{"compound": "TaRb3Te4", "space_group": "I-43m", "system": "(001) plane strained biaxially by +1.2%", "method": "HSE06", "calculated Eg^dir [eV]": 2.094, "hole eff. mass (directional harmonic avg.) [m_0]": 0.895, "energy difference ΔE with respect to the unstrained lattice [meV per atom]": 1.524, "average in-plane stress (σxx + σyy)/2 (tensile > 0) [GPa]": 0.311}